Simulation summary

Within MACE-MPA-0 (machine-learned potential), GeSi3 in P-4m2 is found to have a bulk modulus of 80 GPa.
ordered Sc₀.₅In₀.₅N in Imma, no. 74 was studied in SevenNet-l3i5+D3(BJ) (machine-learned potential), where its bulk modulus equals 187 GPa.
TaAl in R-3m was studied in DFT (PBE), where its bulk modulus equals 150 GPa.
Within PET-MAD-S 1.6 (machine-learned potential), MoTi₂HfN₄ in P3m1, no. 156 is found to have a bulk modulus of 247 GPa.
AlZnAu in F-43m, no. 216 was studied in MACE-MPA-0 (machine-learned potential), where its bulk modulus equals 87 GPa.
Within DFT (PBE), ordered ZrCoSb₀.₇₅As₀.₂₅ in P-43m, no. 215 is found to have a bulk modulus of 138 GPa.
ordered MgSe₀.₇₅Te₀.₂₅ in P3m1, no. 156 was studied in SevenNet-0 (machine-learned potential), where its bulk modulus equals 41 GPa.
PaN in P6₃/mmc, no. 194 was studied in MACE-MPA-0 (machine-learned potential), where its bulk modulus equals 186 GPa.
Within SevenNet-0 (machine-learned potential), PtCo₂Nb in P4/mmm, no. 123 is found to have a bulk modulus of 196 GPa.
Within PET-OMAD-S (machine-learned potential), V₂BiAgO₇ in C2, no. 5 is found to have a bulk modulus of 55 GPa.
Within DFT (r2SCAN), GaAl2P2Sb in P3m1 is found to have a bulk modulus of 73 GPa.
Within MACE-MPA-0 (machine-learned potential), Sn₂CuPdNi₄ in R-3m, no. 166 is found to have a bulk modulus of 153 GPa.
Within rev-vdW-DF2, GaP in P6₃/mmc, no. 194 is found to have a bulk modulus of 39 GPa. In the lab, GaP (zincblende, F-43m) shows a bulk modulus of 88.7 GPa.
Mo in Im-3m was studied in DFT-LDA, where its bulk modulus equals 290 GPa. In experiments on Mo (Im-3m), the bulk modulus is 262 GPa.
Within DFT (PBEsol), BeCd₃Se₃Te in P3m1, no. 156 is found to have a bulk modulus of 53 GPa.
BAlAsSb in Pmm2, no. 25 was studied in DFT (PBEsol), where its bulk modulus equals 78 GPa.